Calculated properties

Task: estimate the HSE06-D3(BJ)//r2SCAN+rVV10 result for the etch step (*Ge)(*GeH)2GeH + Br(g) → (*Ge)(*GeH)2Ge• + HBr(g) (Br• taking H) on Ge(110):H (1 H per top Ge) (supercell cross-section 1.36 nm²) (remark: its electronic state is in doubt; its k-points omit Γ, so the gap may be too wide; other bonds change too; the etchant has already bound at the start; the saddle may be that of another motion).
Answer: calculated transition-state bandgap of the thin slab with surface states 0.09 eV

Q: What does HSE06-D3(BJ)//r2SCAN+rVV10 give for the etch step (*O)SiF3 + HF(g) + NH3(g) → *OH + NH3(g) + SiF4(g) (HF breaking the last Si-O back bond, with NH3 as the proton's relay; once the site has reacted with 2 HF) on a-SiO2 slab carrying 1.4 free OH per nm² of surface (at the Si atom initially coordinated to three F at 1.56, 1.57 and 1.58 Å and one O at 1.59 Å, breaking the 1.59 Å bond, 1.45 nm² supercell) (remark: one patch of a glass that a learned potential made; one site of one small amorphous model; the surface is metastable, as it has a lower form)?
A: The calculated band gap of the thin slab before the reaction step, including surface states is 6.79 eV, the highest occupied level of the slab relative to the vacuum level before reaction is -8.91 eV, the energy of the lowest unoccupied state of the initial slab, referenced to vacuum is -2.13 eV, the calculated electronic gap of the thin product slab (surface states included, no gas-phase products present) is 6.77 eV, the highest occupied orbital energy ε_HOMO of the slab relative to E_vac (post-step, any volatile product removed) is -8.54 eV and the vacuum-aligned lowest unoccupied level of the product slab, free of gaseous products is -1.77 eV.

Task: estimate the HSE06-D3(BJ)//r2SCAN+rVV10 result for the etch step (*Si)(*SiH)2SiH + Br2(g) → (*Si)(*SiH)2SiBr + HBr(g) (Br2 replacing H) on Si(110):H (1 H per top Si) (supercell cross-section 1.25 nm²) (remark: its k-points omit Γ, so the gap may be too wide).
Answer: calculated band gap of the thin slab before the reaction step, including surface states 2.51 eV, highest occupied level of the slab relative to the vacuum level before reaction -5.54 eV, energy of the lowest unoccupied state of the initial slab, referenced to vacuum -3.03 eV, calculated electronic gap of the thin product slab (surface states included, no gas-phase products present) 2.51 eV, highest occupied orbital energy ε_HOMO of the slab relative to E_vac (post-step, any volatile product removed) -5.71 eV and vacuum-aligned lowest unoccupied level of the product slab, free of gaseous products -3.20 eV

Q: What does HSE06-D3(BJ)//r2SCAN+rVV10 give for the etch step (*N)2SiF2 + HF(g) + NH3(g) → (*N)SiF3 + *NH + NH3(g) (HF breaking the Si-N back bond, with NH3 as the proton's relay; once the site has reacted with 1 HF) on amorphous Si3N4 surface terminated with 4.3 NH2 and 4.3 NH per nm² (Si center, neighbors before reaction F (1.59 Å), F (1.60 Å), N (1.71 Å) and N (1.73 Å), scission of the 1.71 Å bond, 1.16 nm² cell) (remark: one patch of a glass that a learned potential made; one site of one small amorphous model; the surface is metastable, as it has a lower form)?
A: The calculated band gap of the thin slab before the reaction step, including surface states is 4.60 eV, the highest occupied level of the slab relative to the vacuum level before reaction is -5.65 eV and the energy of the lowest unoccupied state of the initial slab, referenced to vacuum is -1.05 eV.

Q: What does HSE06-D3(BJ)//r2SCAN+rVV10 give for the reaction O-H* + SiMeCl3 → O-SiMeCl2* + HCl (first ligand exchange) on hydroxylated monoclinic HfO2(-111), with 2.3 terminal OH and 2.3 bridging OH per nm² (slab area 1.31 nm² per cell)?
A: The calculated thin-slab band gap including surface states before the reaction is 5.93 eV, the highest occupied level of the slab relative to the vacuum level before the reaction is -7.75 eV, the E_LUMO of the slab vs. vacuum (before the step) is -1.82 eV, the calculated final-state band gap Eg of the thin slab (with surface states, without any gas-phase product) is 5.92 eV, the position of the slab's highest filled level on the vacuum scale following the reaction and release of any volatile product is -7.83 eV and the lowest unoccupied energy level of the product slab with respect to vacuum, without any gaseous by-product is -1.91 eV.

Q: What does HSE06-D3(BJ)//r2SCAN+rVV10 give for the reaction Si2H6(g) → SiH3* + SiH3* (dissociative adsorption) at the two atoms of one dimer (bare As and bare As) on clean AlAs(001)-c(4×4)β (the dimer is the middle one of its block, 1.28 nm² cell) (remark: its k-points omit Γ, so the gap may be too wide)?
A: The calculated thin-slab band gap including surface states before the reaction is 1.63 eV, the highest occupied level of the slab relative to the vacuum level before the reaction is -5.55 eV, the E_LUMO of the slab vs. vacuum (before the step) is -3.92 eV and the calculated transition-state bandgap of the thin slab with surface states included is 1.60 eV.

Task: estimate the HSE06-D3(BJ)//r2SCAN+rVV10 result for the etch step *In + *OH + HF(g) + HF(g) → *In-F + HF(g) + H2O(g) (HF turning OH into H2O, with a second HF as the proton's relay) on hydroxylated c-In2O3(111) (bixbyite) with 3.4 bridging OH per nm² (supercell cross-section 1.78 nm²) (remark: the saddle covers only a later part of the step; the saddle may be that of another motion).
Answer: calculated transition-state bandgap of the thin slab with surface states 2.71 eV

Q: What does r2SCAN+rVV10 give for the etch step (*Ge)(*Si)(*SiH)Ge(OH) + H2O(g) → (*Ge)(*Si)Ge(OH)2 + *SiH2 (H2O breaking the Ge-Si dimer bond) on (2×1) Si0.5Ge0.5(100) with one hydrogen atom chemisorbed on each atom of the surface dimers (bond cleavage at the Ge initially bound to O (1.81 Å), Si (2.40 Å), Si (2.48 Å) and Ge (2.45 Å), the broken bond being 2.48 Å long, 1.22 nm² cell) (remark: its k-points omit Γ, so the gap may be too wide; one random arrangement of the alloy)?
A: The calculated band gap of the thin slab before the reaction step, including surface states is 1.65 eV, the calculated transition-state bandgap of the thin slab with surface states is 1.64 eV and the calculated Eg of the thin slab with adsorbed products, surface states included is 1.72 eV.

Task: estimate the HSE06-D3(BJ)//r2SCAN+rVV10 result for the etch step CHF3(g) → CF2 (near the surface, with no covalent bond to it) + F (on 1 Al) + H (on 1 O) (CHF3 breaking its C-F bond) on amorphous Al2O3 with no adsorbates or capping groups (supercell cross-section 1.11 nm²) (remark: one patch of a glass that a learned potential made; other bonds change too).
Answer: calculated transition-state bandgap of the thin slab with surface states 5.46 eV

Q: What does HSE06-D3(BJ)//r2SCAN+rVV10 give for the reaction ZnEt2 → ZnEt* + Et* (dissociative adsorption) on InGaZnO4 (amorphous, bare surface) (slab area 1.16 nm² per cell) (remark: one patch of a glass that a learned potential made)?
A: The calculated thin-slab band gap including surface states before the reaction is 2.99 eV, the highest occupied level of the slab relative to the vacuum level before the reaction is -8.03 eV, the E_LUMO of the slab vs. vacuum (before the step) is -5.04 eV and the calculated thin-slab Eg including surface states in the adsorbed-product state is 2.16 eV.

Task: estimate the HSE06-D3(BJ)//r2SCAN+rVV10 result for the etch step *Zn + *OH + HBr(g) → *Zn-Br + H2O(g) (HBr turning OH into H2O) on hydroxylated wurtzite ZnO(10-10), with 3.0 terminal OH, 3.0 bridging OH and 3.0 H2O per nm² (supercell cross-section 1.34 nm²).
Answer: calculated band gap of the thin slab before the reaction step, including surface states 3.11 eV, highest occupied level of the slab relative to the vacuum level before reaction -6.80 eV, energy of the lowest unoccupied state of the initial slab, referenced to vacuum -3.69 eV, calculated electronic gap of the thin product slab (surface states included, no gas-phase products present) 3.11 eV, highest occupied orbital energy ε_HOMO of the slab relative to E_vac (post-step, any volatile product removed) -7.16 eV and vacuum-aligned lowest unoccupied level of the product slab, free of gaseous products -4.05 eV

Q: What does HSE06-D3(BJ)//r2SCAN+rVV10 give for the reaction AsH2C(CH3)3(g) + CH3* → AsHC(CH3)3* + CH4(g) (exchange with a surface group; the molecule's H atom bonds to the surface group's C atom, and the rest of the molecule stays on the surface) at a surface Ga atom on GaP(001)-(2×4) with mixed dimers and no other adsorbates (one P neighbour carrying H, 2.36 nm² slab cell) (remark: its k-points omit Γ, so the gap may be too wide)?
A: The calculated thin-slab band gap including surface states before the reaction is 1.93 eV, the highest occupied level of the slab relative to the vacuum level before the reaction is -5.00 eV, the E_LUMO of the slab vs. vacuum (before the step) is -3.07 eV, the calculated transition-state bandgap of the thin slab with surface states included is 1.74 eV, the calculated final-state band gap Eg of the thin slab (with surface states, without any gas-phase product) is 1.82 eV and the position of the slab's highest filled level on the vacuum scale following the reaction and release of any volatile product is -4.95 eV.